Computed values

With r2SCAN, we obtain for N migration by the interstitial mechanism in Mo2C [Pbcn] (at rest N takes a site of C and pushes that atom out, at the highest saddle for diffusion along [001], N next to 4 Mo) (remark: rough, from a coarse k-mesh) a trace of the relaxation volume tensor of 7.7 Å³.
With r2SCAN, we obtain for a defect pair of Mg at the Hf position and F at the O position (MgHf–FO) in polar orthorhombic HfO2 [Pca2_1, No. 29] (minimum-energy configuration at every charge state) (remark: not checked against measurements) a defect relaxation volume in charge state -3 at EF = E_VBM of 6.7 Å³, a V_rel (q = -3, EF = CBM) of 1.3 Å³, a linear strain dependence of the formation energy under in-plane biaxial tension on (001), defect charge -3, Fermi level pinned at the valence band edge of -2 meV/% and a strain derivative of the defect formation energy under uniaxial tension along [100], charge state -3, Fermi level at the VBM of 44 meV/%.
With HSE06, we obtain for Pd on Ga's site in zinc-blende GaAs [F-43m] (in its lowest form at each charge) (remark: the spin is unsure) a defect relaxation volume in charge state +1 at EF = E_VBM of 0.1 Å³, a V_rel (q = +1, EF = CBM) of 18.8 Å³, a minimum dE_f/dε over defect orientations for biaxial tensile strain in the (001) plane, q = +1, EF at the VBM of -62 meV/%, a (dE_f/dε_∥)_max over orientations, (001) biaxial strain, tension positive, q = +1, EF = E_VBM of 30 meV/%, a dE_f/dε for uniaxial stress ∥ [110] (ε > 0 in tension, q = +1, EF = E_VBM, min. over orientations) of -30 meV/% and a max. dE_f/dε over orientations (uniaxial stress ∥ [110], tensile ε > 0, q = +1, EF = E_VBM) of 15 meV/%.
With HSE06, we obtain for a defect pair of a H interstitial and P at the Si position (H_i–P_Si) in Si2N2O [Cmc2_1, No. 36] (minimum-energy configuration at every charge state) (remark: not checked against measurements) a defect relaxation volume in charge state -2 at EF = E_VBM of 17.1 Å³, a V_rel (q = -2, EF = CBM) of -1.4 Å³, a linear strain dependence of the formation energy under in-plane biaxial tension on (001), defect charge -2, Fermi level pinned at the valence band edge of -232 meV/% and a strain derivative of the defect formation energy under uniaxial tension along [100], charge state -2, Fermi level at the VBM of -109 meV/%.
Calculations on a defect pair of Ga at the Hf position and C at the O position (GaHf–CO) in HfZrO4 [Pc, No. 7] (alloy with ordered site occupancies, energetically preferred defect structure taken separately for each charge) with HSE06 (remark: not checked against measurements) yield a defect relaxation volume in charge state -3 at EF = E_VBM of 9.8 Å³, a V_rel (q = -3, EF = CBM) of 4.6 Å³, a linear strain dependence of the formation energy under in-plane biaxial tension on (001), defect charge -3, Fermi level pinned at the valence band edge of -133 meV/% and a strain derivative of the defect formation energy under uniaxial tension along [100], charge state -3, Fermi level at the VBM of 33 meV/%.
With HSE06, we obtain for vanadium at the Si position in 4H-SiC (minimum-energy configuration at every charge state) (remark: not checked against measurements) a defect relaxation volume in charge state -1 at EF = E_VBM of 6.3 Å³, a V_rel (q = -1, EF = CBM) of 5.9 Å³, a linear strain dependence of the formation energy under in-plane biaxial tension on (001), defect charge -1, Fermi level pinned at the valence band edge of -157 meV/% and a strain derivative of the defect formation energy under uniaxial tension along [100], charge state -1, Fermi level at the VBM of -62 meV/%.
With HSE06, we obtain for Hf on Al's site next to interstitial H in wurtzite AlN [P63mc] (in its lowest form at each charge) (remark: not checked against measurements) a defect relaxation volume for q = 0 of 10.9 Å³, a slope of the defect formation energy versus biaxial strain in the (001) plane (tensile positive) for charge state 0 of -225 meV/%, a strain derivative of the defect formation energy for uniaxial stress along [100] (tensile strain positive), charge state 0, minimum over defect orientations of -90 meV/% and a strain sensitivity of the defect formation energy under [100] uniaxial tensile stress, signed maximum over orientations (q = 0) of -59 meV/%.
With r2SCAN, we obtain for a defect pair of a K interstitial and C at the Si position (K_i–C_Si) in α-quartz SiO2 (minimum-energy configuration at every charge state) (remark: not checked against measurements) a defect relaxation volume for q = 0 of 32.1 Å³.
Calculations on Ti at the Y position (TiY) in cubic Y2O3 [Ia-3, No. 206] (minimum-energy configuration at every charge state) with r2SCAN (remark: not checked against measurements) yield a defect relaxation volume in charge state -1 at EF = E_VBM of -4.2 Å³ and a V_rel (q = -1, EF = CBM) of -8.5 Å³.
Calculations on a defect pair of a N interstitial and Al at the Ga position (N_i–Al_Ga) in GaN (minimum-energy configuration at every charge state) with DD-r2SCAN (remark: not checked against measurements) yield a defect relaxation volume in charge state -1 at EF = E_VBM of 9.2 Å³, a V_rel (q = -1, EF = CBM) of 3.1 Å³, a linear strain dependence of the formation energy under in-plane biaxial tension on (001), defect charge -1, Fermi level pinned at the valence band edge of -244 meV/%, a dE_f/dε for uniaxial stress ∥ [100] (ε > 0 in tension, q = -1, EF = E_VBM, min. over orientations) of -122 meV/% and a max. dE_f/dε over orientations (uniaxial stress ∥ [100], tensile ε > 0, q = -1, EF = E_VBM) of -24 meV/%.
With r2SCAN, we obtain for a defect pair of Ti at the Si position and B at the Si position (TiSi–BSi) in β-Si3N4 (minimum-energy configuration at every charge state) (remark: not checked against measurements) a defect relaxation volume for q = 0 of -0.2 Å³.
Calculations on a defect pair of a vacant Ga site and Sc at the Ga position (VGa–ScGa) in GaP (in the energetically most favorable arrangement on its migration route) with HSE06 (remark: a rival form or path lies close; not checked against measurements) yield a defect relaxation volume in charge state -3 at EF = E_VBM of -1.3 Å³ and a V_rel (q = -3, EF = CBM) of 8.4 Å³.